SrTeO4 (Pbcn) | r²SCAN+rVV10 | D_calc 5.08 g/cm³ | formation energy ΔEcp relative to the most competing phases -91 meV atom⁻¹ | E_coh per atom 4.65 eV/atom
L12 FeNi3, j: 0.4, double counting: fixed, bands: r2scan, kelvin: 600 | r²SCAN+DMFT at 600 K with J = 0.4 eV and a fixed double counting, paramagnetic, with an assumed rate for phonons | electrical resistivity ρ of the paramagnetic phase at 600 K from DMFT 37 μΩ-cm